| formula | case | functional | remark | lg(k_fwd/s⁻¹) at 200 °C | lg(k_fwd/s⁻¹) at 300 °C | lg(k_fwd/s⁻¹) at 400 °C |
|---|---|---|---|---|---|---|
| dissociation of adsorbed HI into adsorbed H and I on Rh(111) with 3.0 preadsorbed CH2CHCH2 per nm² | simulation cell of 1.01 nm² in the surface plane | harmonic transition-state theory on optB88-vdW//rev-vdW-DF2 | the same calculation in rev-vdW-DF2 missed its lab check on clean surfaces' barriers; an adsorbed state may be short-lived; the saddle is mainly another motion than the bond's breaking | 11.4 | 11.5 | 11.6 |
| elementary step N2H4* → NH2NH* + H* on CO-covered Mo(110) with 12.5 preadsorbed CO per nm² | simulation cell of 1.12 nm² in the surface plane | harmonic transition-state theory on RPBE//rev-vdW-DF2 | the reactant is unbound in this method, so this means little | 0.6 | 2.8 | 4.4 |
| reaction Ir(MeCp)(cod)* → Ir(cyclo[CCH2CH2CHCHCH2CH2CH])(MeCp)* + H* on Ir(211) precovered with 7.7 O per nm² | 1.82 nm² cell, cod: 1,5-cyclooctadiene | harmonic transition-state theory on rev-vdW-DF2 | this method missed its lab check on clean surfaces' barriers; an adsorbed state may be short-lived; may be too fast, as any rise to the separated fragments isn't counted | -9.9 | -6.6 | -4.2 |
| the reaction Ru(CH2CHCHCH2)(PhEt)* → Ru(cyclo[C(CHCH3)CHCHCHCHCH])(CH2CHCHCH2)* + H* on Ru(10-11) | PhEt: ethylbenzene | harmonic transition-state theory on rev-vdW-DF2 | this method missed its lab check on barriers; an adsorbate's ring lies on the surface, and has nearly left its metal | 7.8 | 8.6 | 9.2 |